Computed values

We ran rev-vdW-DF2//r2SCAN+rVV10 on the reaction O-H* + B(OiPr)3 → O-B(OiPr)2* + iPrOH (first ligand exchange) on OH-terminated α-cristobalite SiO2(101) with 4.9 OH nm⁻² as single silanols (1.63 nm² supercell) (remark: not checked against measurements) and found that its adsorption energy before reaction (negative if bound) is -0.94 eV, its reaction energy (from the separated reactants to the separated products) is -0.50 eV, its reaction energy (from the separated reactants to the adsorbed products, before desorption) is -1.12 eV and its desorption energy of the gaseous product is 0.62 eV. When the etch step (*Si)SiF3 + Br(g) → *Si• + SiBrF3(g) (Br• breaking the last Si-Si back bond; once the site has reacted with 2 F2) on Si(110) with one F on each top Si atom (1.25 nm² surface cell) is calculated with HSE06-D3(BJ)//r2SCAN+rVV10 with a CCSD(T) cluster correction (remark: not checked against measurements; without the halogen atom's spin-orbit coupling), the adsorption energy before reaction (negative if bound) is -0.15 eV.